DFT results

crystal  case  functional  remark  result
H-Ge(111) surface with each top Ge atom singly terminated  etch step (*Ge)SiI3 → *GeI + SiI2(g) (SiI2 leaving), 1.25 nm² cell  HSE06-D3(BJ)//r2SCAN+rVV10  r2SCAN+rVV10 missed its lab check on desorption  reaction energy ΔE with the products at infinite separation 2.08 eV; desorption energy of the gas-phase product 0.96 eV
dissociation of adsorbed SiCH₃ into adsorbed CH₃ and adsorbed Si on Ni-terminated δ-Ni₂Si(100), axes ordered b < a < c, at a PF₃ precoverage of 2.9 nm⁻²  1.05 nm² cell  r2SCAN+rVV10//rev-vdW-DF2  not checked against measurements  reaction energy relative to isolated adsorbed species, without coadsorbate interactions 0.39 eV